First-principles data

Q: What does r²SCAN ΔSCF on r²SCAN+rVV10 geometries give for a surface Ir atom (bonded to 9 Ir, and to Cl of the adsorbate; 0.1 Å above the adsorbate-free surface's top heavy atom; one of 2 alike) beside intact adsorbed WOCl4 on clean Ir(111) (0.98 nm⁻² coverage) (remark: its lab check passed, but had no case like this; partly dissociated, with a bond stretched by over 18%; at best metastable, as a reacted form is lower)?
A: The E$_B$(Ir 4f7/2) (E$_F$ = 0, calibrated to one experimental line) is 60.60 eV, the Ir 4f7/2 BE shift from the substrate signal is -0.21 eV, the initial-state Ir 4f7/2 chemical shift referenced to the substrate signal is -0.26 eV and the relaxation contribution to the Ir 4f7/2 chemical shift with respect to the substrate peak is 0.05 eV.